formula; symmetry; method; exfoliation energy [meV/Å²]
Ta3Te2; I4/mmm, no. 139; r²SCAN+rVV10; 29.8
La2GeI2; P-3m1; r²SCAN+rVV10; 12.1
6R-I2Pb; -; r²SCAN+rVV10; 11.0